Simulation summary

| Crystal | Space group | Functional | Volume [Å³/atom] |
|---|---|---|---|
| orthorhombic Ba3Cu(PF6)8 | Amm2 | HSE06+D3 | 15.3 |
| tetragonal TiNbN2 | P4/nmm | r²SCAN | 10.2 |